Crystal & Method & Remark & Result \\
\hline
CH$_{2}$C* dissociation into CH$_{2}$* and C* on Mo(321) & rev-vdW-DF2 & not checked against measurements & energy change of the surface reaction, each species adsorbed on its own 0.25 eV \\
Ru(CH3NC(CH3)NCH2) adsorbed on Ru/Si-terminated CsCl-type RuSi(110) & r2SCAN+rVV10//rev-vdW-DF2 & the same calculation in rev-vdW-DF2 missed its lab check & E$_{form}$ using solid Ru and CH$_{4}$, NH$_{3}$ and H$_{2}$ gases as references 5.45 eV \\